Calculated properties

Crystal & Space group & System & Theory & Remark & Result \\
\hline
Mg2TaCu3As4 & P-42m & - & HSEsol & without LO-TO splitting & highest zone-center phonon 288 cm⁻¹ \\
α-Pt2Si(001) & - & - & r²SCAN & - & surface energy 1.5 J/m² \\
La3Sb5Te12 & R3m & - & HSE06 with spin-orbit coupling & - & excess of the least direct gap over the band gap with spin-orbit coupling in HSE06 0.00 eV \\
SiAs5 & P2/m & gap: HSE06, wavelength: 589, thickness: 500 & r2SCAN with independent particles and HSE06's gap, at long wavelengths & - & long-wave refractive index by independent particles 3.37; long-wave birefringence by independent particles 0.303 \\